Simulation summary

LC-ωPBE-D3(BJ)/SMD//B3LYP-D4 run on aqueous reaction with reactants CH₃C(O)OOH and Si(NH₂)₃(SiH₃) and products CH₃COOH and Si(NH₂)₃(OSiH₃), 1 mol dm⁻³ in pure water, undissociated forms, no explicit solvent (remark: checked against only a few measurements) finished: reaction free energy at 25 °C = -540.0 kJ mol⁻¹
r²SCAN-D4/SMD//B3LYP-D4 run on the aqueous reaction S(O)2(OH)(OOH) + Ge(OH)3(SiH3) → H2SO4 + Ge(OH)3(OSiH3), undissociated molecules at 1 mol/L in pure water, no explicit solvent (remark: checked against only a few measurements) finished: reaction free energy at 25 °C = -451.5 kJ mol⁻¹
ωB97M-V/C-PCM//B3LYP-D4 run on aqueous reaction Si(OH)2(NHSiH3)(OP(O)(OH)2) + H2O2 → SiH3(NH2) + Si(OH)2(OOH)(OP(O)(OH)2), 1 mol dm⁻³ in pure water, undissociated forms, no explicit solvent (remark: checked against only a few measurements) finished: reaction free energy at 25 °C = -16.3 kJ mol⁻¹
DLPNO-CCSD(T)/CBS//B3LYP-D4 plus ωB97M-V/SMD solvation run on aqueous reaction with reactants HF and SiH₃(NH₂) and products SiH₂F(NH₂) and H₂, 1 mol dm⁻³ in pure water, undissociated forms, no explicit solvent (remark: checked against only a few measurements; the continuum hydrates HF too weakly) finished: reaction free energy at 25 °C = -120.0 kJ mol⁻¹
ωB97M-V/SMD//B3LYP-D4 run on aqueous reaction with reactants H₂O and Si(OH)₃(OGeF₃) and products Si(OH)₄ and GeF₃(OH), 1 mol dm⁻³ in pure water, undissociated forms, no explicit solvent (remark: checked against only a few measurements) finished: reaction free energy at 25 °C = -10.5 kJ mol⁻¹, electronic energy of reaction = 7.1 kJ mol⁻¹
DLPNO-CCSD(T)/CBS//B3LYP-D4 plus ωB97M-V/SMD solvation run on aqueous reaction with reactants H₂O and SiH₂(OH)(SiH₃) and products SiH(OH)₂(SiH₃) and H₂, 1 mol dm⁻³ in pure water, undissociated forms, no explicit solvent (remark: checked against only a few measurements) finished: reaction free energy at 25 °C = -77.1 kJ mol⁻¹
r²SCAN-D4/SMD//B3LYP-D4 run on aqueous reaction with reactants H₂O₂ and SiH(OH)₂(NHSiH₃) and products SiH₃(NH₂) and SiH(OH)₂(OOH), 1 mol dm⁻³ in pure water, undissociated forms, no explicit solvent (remark: checked against only a few measurements) finished: reaction free energy at 25 °C = -17.9 kJ mol⁻¹
ωB97M-V/SMD//B3LYP-D4 run on the aqueous reaction Br2 + AlCl2(AsH2)(H2O) → AsH2Br + AlBrCl2(H2O), undissociated molecules at 1 mol/L in pure water, no explicit solvent (remark: checked against only a few measurements) finished: reaction free energy at 25 °C = -250.9 kJ mol⁻¹, electronic energy of reaction = -249.6 kJ mol⁻¹
PBE0-D3(BJ)/SMD//B3LYP-D4 run on the aqueous reaction CH3C(O)OOH + SiF2(OH)(CH3) → CH3COOH + SiF2(OH)(OCH3), undissociated molecules at 1 mol/L in pure water, no explicit solvent (remark: checked against only a few measurements) finished: reaction free energy at 25 °C = -309.8 kJ mol⁻¹
ωB97M-V/SMD//B3LYP-D4 run on aqueous reaction with reactants SiH(CH₃)₂(OSiH₃) and H₂O and products SiH(OH)(CH₃)₂ and SiH₃(OH), 1 mol dm⁻³ in pure water, undissociated forms, no explicit solvent (remark: checked against only a few measurements) finished: reaction free energy at 25 °C = 6.6 kJ mol⁻¹, electronic energy of reaction = 19.6 kJ mol⁻¹
LC-ωPBE-D3(BJ)/SMD//B3LYP-D4 run on aqueous reaction with reactants HF and AlCl₂(NH₂)(H₂O) and products NH₃ and AlFCl₂(H₂O), 1 mol dm⁻³ in pure water, undissociated forms, no explicit solvent (remark: checked against only a few measurements; the continuum hydrates HF too weakly) finished: reaction free energy at 25 °C = -12.4 kJ mol⁻¹
ωB97M-V/C-PCM//B3LYP-D4 run on aqueous reaction Si(NH2)3(NHSi(OH)3) + H3PO4 → Si(NH2)4 + Si(OH)3(OP(O)(OH)2), 1 mol dm⁻³ in pure water, undissociated forms, no explicit solvent (remark: checked against only a few measurements) finished: reaction free energy at 25 °C = -33.3 kJ mol⁻¹